Calculated properties

the aqueous oxidation of the Si-Sn bond of Si(OH)3-SnH3 (a cluster model of SiGeSn) by peracetic acid, 3 further explicit waters, etchant at 1 mol/L, a second alternative to the lowest path found, multistep oxidation | ωB97M-V/C-PCM//B3LYP-D4 (remark: this method missed its lab check) | Gibbs free energy barrier at 25 °C (largest rise from the reactants or any preceding minimum): 82.7 kJ mol⁻¹
the aqueous cleavage of the Si-N bond of Si(OH)3-NHSiF3 (a cluster model of silicon nitride) by water (helped by H3PO4), 3 further explicit waters, etchant at 1 mol/L, an alternative to the lowest path found, associative path | PBE0-D3(BJ)/SMD//B3LYP-D4 (remark: this method missed its lab check; ωB97M-V's Si-N barriers are far below those from measured etch rates) | Gibbs free energy barrier at 25 °C (largest rise from the reactants or any preceding minimum): 73.4 kJ mol⁻¹
water attack on cluster-modeled SiCN (SiF3-N(CH3)2) with Si-N bond rupture in aqueous solution, alt. to lowest path found, associative mechanism, pure H₂O, 3 additional explicit H₂O | PBE0-D3(BJ)/SMD//B3LYP-D4 (remark: this method missed its lab check; a structure keeps a stray imaginary mode; ωB97M-V's Si-N barriers are far below those from measured etch rates) | Gibbs free energy barrier at 25 °C (largest rise from the reactants or any preceding minimum): 52.3 kJ mol⁻¹
the aqueous cleavage of the Si-O bond of Si(OH)2-O in the ring Si(OH)2O(SiH2O)2 (a cluster model of strained SiO2) by H3PO4 with H3O⁺, 3 further explicit waters, etchant at 1 mol/L, its parts already together, associative path | ωB97M-V/C-PCM//B3LYP-D4 (remark: this method missed its lab check) | Gibbs free energy barrier at 25 °C (largest rise from the reactants or any preceding minimum): 75.9 kJ mol⁻¹ | log10 of the pseudo-first-order Eyring rate constant per bond in s⁻¹ at 25 °C and 1 mol/L preassociated etchant: -0.5